| compound | space group | method | result |
|---|---|---|---|
| Li(NH3)I | Cmc21 | crystal optics for second-harmonic generation (r2SCAN's bands, shifted to HSE06's gap) | shortest phase-matched harmonic 423 nm; birefringence at 532 nm 0.050 |
| NaNbS₆ | Cc | crystal optics for second-harmonic generation (r2SCAN's bands, shifted to HSE06's gap) | shortest phase-matched harmonic 516 nm; birefringence at 1550 nm 0.466; walk-off of the best phase-matched direction at 1550 nm 8.2 degrees |
| PON | I212121 | crystal optics for second-harmonic generation (r2SCAN's bands, shifted to HSE06's gap) | shortest phase-matched harmonic 195 nm; birefringence at 532 nm 0.134; walk-off of the best phase-matched direction at 532 nm 2.5 degrees |